rev-vdW-DF2 run on dissociation of adsorbed CH3CNC into adsorbed CH2CNC and H on Ru(10-15) (remark: this method missed its lab check) finished: activation barrier from the adsorbed reactant = 0.52 eV
RPBE//rev-vdW-DF2 run on dissociation of adsorbed CH3N into adsorbed CH3 and N on Mo(111) finished: activation barrier from the adsorbed reactant = 1.00 eV